| crystal | functional | remark | electronic energy change of the reaction, ΔE [eV] | reaction free energy ΔG(T = 200 °C, p<sub>i</sub> = 1 bar for each gas) [eV] | reaction free energy ΔG(T = 300 °C, p<sub>i</sub> = 1 bar for each gas) [eV] | reaction free energy ΔG(T = 400 °C, p<sub>i</sub> = 1 bar for each gas) [eV] |
|---|---|---|---|---|---|---|
| the reaction NbF5(g) + 2 SiCl4(g) + 13/2 H2(g) → NbSi2(s) + 8 HCl(g) + 5 HF(g) | rev-vdW-DF2 | this method missed its lab check, putting depositions too far uphill | 8.99 | 6.68 | 6.13 | 5.59 |